SrScPd (space group P4/nmm, no. 129) was studied in DFT (r2SCAN), where its permittivity at 633 nm (ε1) equals -7.7 and its permittivity at 633 nm (ε2) equals 14.